First-principles data

r2SCAN run on half-Heusler HfCoSb in F-43m finished: elastic constant C33 = 301 GPa, elastic constant C44 = 80.5 GPa, elastic constant C66 = 80.5 GPa
r2SCAN run on KI in Fm-3m finished: unit cell dimension a = 7.098 Å; vs measured: a = 7.049 Å (rock-salt)
vdW-DF2 run on LaAgSb2 in P4/nmm finished: cell volume per atom = 30.0 Å³/atom
revPBE+D3 run on perovskite potassium copper fluoride in I4/mcm (remark: in its own antiferromagnetic order) finished: magnetization M = 0.00 Bohr magnetons per atom